Simulation summary

β-Si3N4(0001) with 6.0 NH2 and 6.0 NH per nm², surface N atom (bonded to 2 H and Si, and to Al of the adsorbate; donating 2 H bonds to N; 0.1 Å below the adsorbate-free surface's top heavy atom) beside intact adsorbed AlCl3, coverage 0.67 per nm²
functional: r2SCAN on r2SCAN+rVV10 geometries
N Bader charge (ground state): -1.79 e
Bader charge of N with the core hole (hole charge included): -1.53 e